Computed values

Co₂NiW [P4/mmm] (+2.4% uniaxial strain parallel to [001]) was studied in PBEsol, where its volume per atom equals 11.4 A^3/atom.
ordered GeSb₂Se₀.₅Te₃.₅ [Pm] was studied in LDA, where its volume per atom equals 29.5 A^3/atom.